Computed values

bare Ru(0001), surface Ru atom (bonded to 9 Ru, and to Cl and Al of the adsorbate; level with the adsorbate-free surface's top heavy atom) beside intact adsorbed AlMe2Cl, coverage 0.99 per nm²; r²SCAN+rVV10 (remark: at best metastable, as a reacted form is lower); shortest bond length Ru-Ru: 2.59 Å; longest bond length Ru-Ru: 2.85 Å; bond length Ru-Cl (to the adsorbate): 2.54 Å; bond length Ru-Al (to the adsorbate): 2.62 Å